DFT results

According to rMS-RPBEl, orthorhombic CuSiSO2 in Pmc21, #26 has a DOS within ~0.2 eV of EF of 0.306 states/eV per atom and a degree of spin polarisation around EF of -73.39 %.

According to r2SCAN, orthorhombic LuZr3 in Pmm2, #25 (remark: doubtful: the average over energy may be far from the value at the Fermi level itself, and can even change the other way) has a DOS within ~0.2 eV of EF of 0.808 states/eV per atom and a mean magnitude of the group velocity on the Fermi surface of 2.795 10⁵ m/s.

At the PBEsol level, orthorhombic Co3Al2Ge2 in Immm, #71 (fixed Co3Ga2Ge2 cell) shows a DOS within ~0.2 eV of EF of 0.502 states/eV per atom.

According to HSE06, tetragonal NbRuMo2 in P4/mmm, #123 has a DOS within ~0.2 eV of EF of 0.825 states/eV per atom, a mean magnitude of the group velocity on the Fermi surface of 4.578 10⁵ m/s, an isotropic shear modulus μ (Hill approximation) of 99.47 GPa, an isotropic Young's modulus in the Voigt–Reuss–Hill (VRH) scheme of 265.9 GPa, an elastic stiffness constant C11 of 390.9 GPa and an elastic stiffness constant C12 of 224.1 GPa.